Computed values

KAsS$_{2}$ [No. 164]; PET-OMat-S+D3(BJ) (machine-learned potential); lowest q = 0 optical phonon frequency ν$_{opt}$ (minus sign if imaginary) 21.18 1/cm
Au$_{3}$NbSe$_{2}$Te$_{2}$ [No. 35]; r²SCAN; lowest q = 0 optical phonon frequency ν$_{opt}$ (minus sign if imaginary) 31.61 1/cm; mean electronic dielectric constant ε$_{∞}$ 8.758; static refractive index n(0) averaged over directions 2.959